DFT results

## Hf3TiC2Se2 (P-3m1), cell parameters taken from Hf3TiC2S2
DFT-PBEsol results
calculated E_gap: 0.00 eV

## Mg2CdPbSeTe3 (Pm)
DFT-HSE06 results
heat of formation: -0.76 eV per atom

## Sn2Pb2SSeTe2 (R3m)
DFT-PBEsol results
lattice parameter a: 4.346 Å
cell parameter along the c axis: 42.49 Å
density ρ: 7.297 g/cc
mean nearest-neighbour (NN) spacing: 3.022 Å

## C6H4S4 (P21/c), at 3 GPa
r²SCAN+D3(BJ) results
d_max from S to its first coordination shell: 1.745 Å
relative volume change: -13.34 %

## SbNO (I212121)
r²SCAN-L results
atomic volume: 19.6 Å³ per atom

## La3Pt7Pd2 (R-3m)
SG4 results
atomic volume: 18.7 Å³ per atom

## Hf2Ti2IrCu (P4/mmm)
r²SCAN+SOC results
atomic volume: 16.9 Å³ per atom

## NbRh2Al5 (Cm)
DFT-HSE06 results
heat of formation: -0.65 eV per atom

## Mo2VS3Se3 (Cm)
BEEF-vdW results
calculated E_gap: 0.00 eV

## Ta3Nb5 (R32)
MACE-MPA-0 (machine-learned potential) results
atomic volume: 18.7 Å³ per atom

## carbon dioxide (Pbcn)
DD-PBE0 results
calculated E_g^dir: 12.05 eV

## Co4Cu5 (I4/mmm)
SevenNet-0 (machine-learned potential) results
B_0: 178 GPa